Computed values

* KMnO4 (I41/a): HSE06 calculated smallest direct gap 3.19 eV
* Al7Ni3 (Im-3m, cubic): PBE crystallographic density Dx 4.10 g/cm3, signed distance to the hull of all other phases (positive above) 17 meV/atom, cohesive energy Ec 4.29 eV atom⁻¹, density of states at the Fermi energy 0.29 per eV per atom
* Ni2Sn2Y (P21/m, monoclinic): PBE bulk modulus B0 98 GPa
* GdTa2B6 (P63/mmc): r²SCAN volume per atom 10.5 Å3/atom
* K3Ti2F9 (C2): r2SCAN+U (remark: the magnetic order is undecided) highest magnetic moment on any atom 0.69 μB, magnetic polarization J 0.11 T, energy by which FM order is favored over the best competing order 0.0 meV per magnetic atom
* thiospinel MnS4Sc2: r²SCAN spin polarisation of the current along its most favourable direction 0.0 %, maximum altermagnetic splitting ΔE_max 0.00 eV, average altermagnetic (AM) splitting of opposite-spin bands 0.000 eV
* F2OTc (I4/mcm, tetragonal): r2SCAN+rVV10 crystallographic density Dx 4.56 g/cm3, signed distance to the hull of all other phases (positive above) 112 meV/atom, cohesive energy Ec 4.84 eV atom⁻¹
* Ta3Fe2SiC3 (P4/mmm): r²SCAN highest magnetic moment on any atom 1.99 μB, magnetic polarization J 0.00 T, Fermi-level spin polarization magnitude 0.0 %, energy by which FM order is favored over the best competing order -19 meV per magnetic atom